{"compound": "Pt₃Pd₃Ag₃InGa₂", "space_group": "Cmm2, orthorhombic", "method": "GGA-PBEsol", "E_form [eV/atom]": -0.36}
{"compound": "Cu2InGaSe4", "space_group": "I-4", "method": "GGA-PBEsol", "cell volume per atom [Å3/atom]": 22.8}
{"compound": "BaSrLaTaO₆", "space_group": "R3, rhombohedral", "method": "r²SCAN", "cell volume per atom [Å3/atom]": 15.7}
{"compound": "BeZnSnSiAs₄", "space_group": "I4̄, tetragonal", "method": "DFT-LDA", "reciprocal of the direction-averaged inverse hole effective mass [m_e]": 0.126}
{"compound": "RbBr₂", "space_group": "I4/mmm, tetragonal", "method": "B1WC", "computed bandgap energy [eV]": 3.24}
{"compound": "Ti₆HfNb₂In₃", "space_group": "Cmmm, orthorhombic", "method": "GGA-PBEsol", "cell volume per atom [Å3/atom]": 18.1}
{"compound": "ordered W₀.₅Mo₀.₅Si", "space_group": "P6̄m2, hexagonal", "method": "BEEF-vdW", "cell volume per atom [Å3/atom]": 15.0}
{"compound": "Zr6PtIn", "space_group": "Pm-3", "method": "HSE", "lowest zone-centre optic mode frequency (negative when imaginary) [cm-1]": 85.89}
{"compound": "Li2Be2PAs", "space_group": "P4mm", "method": "GGA-PBEsol", "K_0 [GPa]": 60}
{"compound": "Tl₂ThSnS₄", "space_group": "P2/m, monoclinic", "method": "DFT-LDA", "computed bandgap energy [eV]": 0.88}
{"compound": "InBiS2", "space_group": "R3m", "method": "GGA-PBEsol", "K_0 [GPa]": 35}
{"compound": "CsAlSe₃", "space_group": "Cc, monoclinic", "system": "+1.6% biaxial strain in the (001) plane", "method": "r²SCAN", "remark": "doubtful: two programs disagree under PBEsol", "cell volume per atom [Å3/atom]": 34.7}
{"compound": "CsZn₄BiAs₂", "space_group": "P4/mmm, tetragonal", "system": "-2% uniaxial strain along [001]", "method": "GGA-PBEsol", "lowest zone-centre optic mode frequency (negative when imaginary) [cm-1]": -47.06}
{"compound": "Cu2Al2STe3", "space_group": "C2", "method": "GGA-PBEsol", "computed bandgap energy [eV]": 1.00}
{"compound": "ordered Mg₀.₄Cd₀.₆Te", "space_group": "I4̄m2, tetragonal", "method": "r²SCAN+D4", "cell volume per atom [Å3/atom]": 34.2}
{"compound": "AgHfPd", "space_group": "P4/nmm, tetragonal", "method": "GGA-PBEsol", "lowest zone-centre optic mode frequency (negative when imaginary) [cm-1]": 79.50}